First-principles data

When the (0 1 0) CuGe<sub>2</sub>As<sub>3</sub> surface (Cc) (d<sub>slab</sub> = 5.9 Å) is calculated with DFT-HSE06, the calculated band gap E<sub>g</sub> is 0.00 eV.
When a film, in (100) orientation, of CaIr<sub>2</sub>GaSi (~8 Å thick, indexed on the ordered crystal's axes, outermost Ca replaced by Sr) is calculated with DFT-HSE06, the calculated band gap E<sub>g</sub> is 0.00 eV.
When the (1 1 0) V<sub>2</sub>AgO<sub>6</sub> surface (P-1) (d<sub>slab</sub> = 9.9 Å) is calculated with HISS, the calculated band gap E<sub>g</sub> is 2.65 eV.
When a film, in (010) orientation, of La<sub>2</sub>OS<sub>2</sub> (thickness ≈ 8 Å, indices referred to the ordered cell) is calculated with HISS, the calculated band gap E<sub>g</sub> is 3.32 eV.
When the (0 0 1) cadmium telluride surface (Pnma) (d<sub>slab</sub> = 15.3 Å) is calculated with DFT-HSE06, the calculated band gap E<sub>g</sub> is 1.91 eV. Measurements on bulk CdTe (F-43m) find a band gap of 1.56 eV (bulk).
When the (11-20) Al<sub>3</sub>BN<sub>2</sub>P<sub>2</sub> surface (P3m1) (d<sub>slab</sub> = 4.9 Å) is calculated with DFT-HSE06, the calculated band gap E<sub>g</sub> is 2.21 eV.
When the (0001) Sc<sub>4</sub>Ir<sub>3</sub> surface (R-3m) (d<sub>slab</sub> = 14.6 Å) is calculated with HSE12s, the calculated band gap E<sub>g</sub> is 0.00 eV.
When the (0 1 0) Y<sub>6</sub>SbTe<sub>3</sub>S<sub>2</sub> surface (C2/m) (d<sub>slab</sub> = 12.3 Å) is calculated with DFT-HSE06, the calculated band gap E<sub>g</sub> is 0.00 eV.
We ran DFT-HSE06 on the (0 0 1) Pd<sub>6</sub>Au<sub>5</sub>Al surface (Immm) (d<sub>slab</sub> = 12.4 Å) and found that its calculated band gap E<sub>g</sub> is 0.00 eV.
We ran HSE12s+SOC on the (100) surface of Cs2ZnSnTe4 (I-42m) (18.0 Å film) and found that its calculated band gap E<sub>g</sub> is 1.62 eV.
When SrLa<sub>4</sub>Se<sub>5</sub> (I4/mmm) is calculated with HSEsol, the calculated band gap E<sub>g</sub> is 0.00 eV.
When SrScAgTe<sub>3</sub> (P2<sub>1</sub>/m) is calculated with MS2, the calculated band gap E<sub>g</sub> is 0.58 eV.
When RbSc<sub>5</sub>Te<sub>2</sub>Se<sub>6</sub> (Cm) is calculated with DFT-HSE06, the calculated band gap E<sub>g</sub> is 1.43 eV.
When the (1 1 0) MoPd<sub>2</sub>Ge<sub>3</sub> surface (Pmc2<sub>1</sub>) (d<sub>slab</sub> = 10.0 Å) is calculated with HSE12s, the calculated band gap E<sub>g</sub> is 0.00 eV.
When ZrIrNi (P2<sub>1</sub>/m) is calculated with DFT-HSE06, the calculated band gap E<sub>g</sub> is 0.00 eV.
When ZrSn<sub>2</sub>SSe<sub>5</sub> (Cm) is calculated with DFT-r2SCAN, the calculated band gap E<sub>g</sub> is 0.55 eV.
When the (0 0 1) TaW<sub>2</sub> surface (C2/m) (d<sub>slab</sub> = 12.1 Å) is calculated with DFT-PBEsol, the calculated band gap E<sub>g</sub> is 0.00 eV.
We ran DFT-HSE06 on a film, in (100) orientation, of LaRhPdSbAs (~9 Å thick, indexed on the ordered crystal's axes, outermost Rh replaced by Ni) and found that its calculated band gap E<sub>g</sub> is 0.00 eV.
When the (001) surface of TiMnO4 (P2/c) (9.7 Å film) is calculated with DFT-HSE06 (remark: not the ground state), the calculated band gap E<sub>g</sub> is 2.45 eV.
We ran TASK on the (11-20) RbMgIrCl<sub>6</sub> surface (P312) (d<sub>slab</sub> = 9.4 Å) and found that its calculated band gap E<sub>g</sub> is 1.62 eV.
When the (11-20) surface of Sc3C (R-3m) (9.8 Å film) is calculated with HISS, the calculated band gap E<sub>g</sub> is 0.00 eV.
We ran PBEsol+DMFT on the (1 0 0) Fe<sub>2</sub>NiGa surface (I4/mmm) (d<sub>slab</sub> = 3.5 Å) and found that its calculated band gap E<sub>g</sub> is 0.00 eV.
When Cs3K2NaAs2 (C2/m) is calculated with DFT-HSE06, the calculated band gap E<sub>g</sub> is 0.24 eV.
We ran DFT-HSE06 on the (11-20) La<sub>2</sub>PdNiSb<sub>2</sub> surface (P-6m2) (d<sub>slab</sub> = 6.7 Å) and found that its calculated band gap E<sub>g</sub> is 0.45 eV.